Computed values

r²SCAN gives NbO (Pm-3m) a wavelength of the reflectance dip of 440 nm and a reflectivity at the dip of 46 %.
r²SCAN predicts that Sc2Cu6Al (P-3m1) has a wavelength of the reflectance dip of 400 nm and a reflectivity at the dip of 43 %.
r²SCAN gives Mg3PdCu (Cmcm) a wavelength of the reflectance dip of 580 nm and a reflectivity at the dip of 67 %.
r²SCAN+rVV10 predicts that Tl2Po5 (C2/m) has a wavelength of the reflectance dip of 390 nm and a reflectivity at the dip of 50 %.
r²SCAN gives V2RuB2 (Cmmm) a wavelength of the reflectance dip of 510 nm and a reflectivity at the dip of 56 %.
r²SCAN gives Sc2Zn6Ge3 (P-62m) a wavelength of the reflectance dip of 440 nm and a reflectivity at the dip of 57 %.
r²SCAN predicts that UHfN2 (R-3m) has a wavelength of the reflectance dip of 440 nm and a reflectivity at the dip of 29 %.
r²SCAN predicts that V2WB6 (P6/mmm) has a wavelength of the reflectance dip of 460 nm and a reflectivity at the dip of 50 %.
r²SCAN gives Mn2VGa (P4/mmm) a wavelength of the reflectance dip of 550 nm and a reflectivity at the dip of 48 %.
r²SCAN gives Yb3Ga8 (Immm) a wavelength of the reflectance dip of 660 nm and a reflectivity at the dip of 50 %.
r²SCAN gives BaCu5Si2 (Immm) a wavelength of the reflectance dip of 510 nm and a reflectivity at the dip of 38 %.
r²SCAN predicts that BaSrNb2O6 (P4/mmm) has a wavelength of the reflectance dip of 520 nm and a reflectivity at the dip of 0.0 %.
r²SCAN predicts that Mg2Cu3Al2 (R-3m) has a wavelength of the reflectance dip of 640 nm and a reflectivity at the dip of 38 %.
r²SCAN predicts that Ta2ZnC (P63/mmc) has a wavelength of the reflectance dip of 420 nm and a reflectivity at the dip of 40 %.
r²SCAN gives La2MgNi2 (Immm) a wavelength of the reflectance dip of 560 nm and a reflectivity at the dip of 55 %.
r²SCAN predicts that Sc6Ir5Ag (Immm) has a wavelength of the reflectance dip of 400 nm and a reflectivity at the dip of 30 %.